Calculated properties

formula  space group  method  result
TaRu6Ga5  Cmmm  r²SCAN  resistivity times mean free path along worst axis 14.0 ×10⁻¹⁶ Ω m²
Au8 Sb2 Sn1  P-1, triclinic  r²SCAN  resistivity times mean free path along worst axis 19.2 ×10⁻¹⁶ Ω m²
Cu1 La1 Zn1  P-6m2, hexagonal  r²SCAN  resistivity times mean free path along worst axis 17.8 ×10⁻¹⁶ Ω m²
B2 Cr2 V1  P4/mbm, tetragonal  r²SCAN  resistivity times mean free path along worst axis 9.68 ×10⁻¹⁶ Ω m²
Ag3 Co1 Ti8  P4/mmm, tetragonal  r²SCAN  resistivity times mean free path along worst axis 30.2 ×10⁻¹⁶ Ω m²; spin polarisation of current 11 %
Cr1 V4 W4  I4/mmm, tetragonal  r²SCAN  resistivity times mean free path along worst axis 8.21 ×10⁻¹⁶ Ω m²
Pd2 Sc1 Si2  Cmc2<sub>1</sub>, orthorhombic  r²SCAN  resistivity times mean free path along worst axis 21.4 ×10⁻¹⁶ Ω m²
MgZrCoRh  P4mm  r²SCAN  resistivity times mean free path along worst axis 63.6 ×10⁻¹⁶ Ω m²
Cr1 Eu2 O3  Immm, orthorhombic  r2SCAN+U  resistivity times mean free path along worst axis 245 ×10⁻¹⁶ Ω m²
Ag3 Cl6 Cs1  P1, triclinic  r2SCAN+rVV10  resistivity times mean free path along worst axis 727 ×10⁻¹⁶ Ω m²
MgZn2Ga2  I4/mmm  r²SCAN  resistivity times mean free path along worst axis 31.9 ×10⁻¹⁶ Ω m²
NbNi4  Imma  r²SCAN  resistivity times mean free path along worst axis 50.5 ×10⁻¹⁶ Ω m²